According to DFT (r2SCAN), ReZn (space group R-3m) has a mean atomic volume of 14.4 A^3/atom.
At the hybrid DFT (HSE06) level, NbRhO₄ (space group Cmm2, no. 35) shows a calculated electronic band gap of 1.98 eV.
At the r2SCAN+rVV10 level, AgRbGe₂S₅ (space group P222₁, no. 17) shows a mean atomic volume of 23.7 A^3/atom.
At the r2SCAN+rVV10 level, PtLiRbTe₂ (space group P2₁/m, no. 11) shows an E_f of -0.83 eV per atom.
At the self-consistent phonons (a learned potential corrected by r2SCAN+rVV10, on DFT's structure as the potential relaxed it when warm) level, BiNa₆H₂Br (space group Fm3̄m, no. 225) (temperature: 300) shows a lowest static phonon frequency in the supercell at 300 K (SCPH, r2SCAN-corrected potential) of 31 cm^-1, a lowest cell-doubling ω_static (SCPH, 300 K, r2SCAN-corrected MLP) of 38 cm^-1, a static frequency of the lowest Γ-point optical phonon at 300 K from SCPH with an r2SCAN-corrected potential of 43 cm^-1, a σ^A (300 K, SCPH, r²SCAN-corrected MLIP, incl. zero-point motion) of 0.38, a volume at 300 K from SCPH with an r2SCAN-corrected machine-learned potential of 21.86 A^3/atom and a vibrational free energy at 300 K from SCPH with an r2SCAN-corrected potential of -13.8 meV/atom.
According to DFT (r2SCAN), N₂IO₆Br (space group P1, no. 1) has an electronic contribution to the dielectric constant from r2SCAN of 3.18.
At the r2SCAN+rVV10 level, RuSe₂O₆ (space group Imm2, no. 44) shows an E_f of -0.87 eV per atom.
At the DFT (r2SCAN) level, VLiNa₂O₄ (space group Pc, no. 7) shows a mass per unit volume of 2.68 g/cc, a decomposition energy (negative if stable) of -2 meV/atom and a cohesion energy of 4.89 eV per atom.
At the r2SCAN+rVV10 level, orthorhombic KSCN shows a magnetization M of 0.00 Bohr magnetons per atom.
According to DFT-PBEsol, In₅Ti₄Hf (space group P4/m, no. 83) has a calculated electronic band gap of 0.00 eV.
At the r2SCAN+rVV10 level, CsZnFeTe3 (space group Ama2) shows a magnetization M of 0.00 Bohr magnetons per atom.
According to r2SCAN+rVV10, B1 GdAs has a mass per unit volume of 7.66 g/cc, a cohesion energy of 5.44 eV per atom and an electronic DOS g(EF) of 0.082 per eV per atom.
At the DFT (r2SCAN) level, Sc₂Si (space group Pnma, no. 62) shows a mass per unit volume of 3.19 g/cc, a decomposition energy (negative if stable) of 58 meV/atom, a cohesion energy of 4.90 eV per atom and an electronic DOS g(EF) of 0.45 per eV per atom.
According to DFT-PBE, high-temperature clinoenstatite (MgSiO3) (space group C2/c) has a magnetization M of 0.00 Bohr magnetons per atom.
At the DFT-PBE level, Zr₃Si₂ (space group P4/mbm, no. 127) shows an E_f of -0.90 eV per atom. Measurements on it find a formation enthalpy of -385 kJ/mol (298 K).
According to r2SCAN+U, with Eu²⁺ and U = 5 eV, EuLaRbF₆ (space group P6̄, no. 174) has a position of the lowest unoccupied 4f level (r2SCAN+U) of 15.4 eV and a position of the highest occupied 4f level (r2SCAN+U) of 4.3 eV.
At the DFT-PBE level, ZnNiGd (space group Pnma, no. 62) shows a mass per unit volume of 8.52 g/cc, a decomposition energy (negative if stable) of -20 meV/atom, a cohesion energy of 3.62 eV per atom and an electronic DOS g(EF) of 0.74 per eV per atom.
At the DFT (r2SCAN) level, CuLi₂P (space group F4̄3m, no. 216) shows a mass per unit volume of 3.80 g/cc, a decomposition energy (negative if stable) of 78 meV/atom and a cohesion energy of 3.17 eV per atom.
At the DFT (r2SCAN) level, NiIrGe (space group Pnma) (no spin) shows a mean atomic volume of 12.9 A^3/atom.
At the r2SCAN+rVV10 level, OsKF₆ (space group R3̄, no. 148) shows a bulk modulus of 26 GPa.
At the DFT (r2SCAN) level, FeCoIrAl (space group P4mm) shows an E_f of -0.58 eV per atom.
At the r2SCAN+U level, MnFeO3 (space group C2) shows a maximum magnetic moment on an individual atom of 3.89 μ_B, a saturation magnetization of 0.00 T and a min(E_non-FM) − EFM of -135 meV per magnetic atom.
According to r2SCAN+rVV10, MnN₂H₆Br₂ (space group C2/m, no. 12) has a calculated direct band gap of 3.11 eV.
At the r2SCAN+U level, FeMnOF₃ (space group P1̄, no. 2) shows an E_f of -2.41 eV per atom.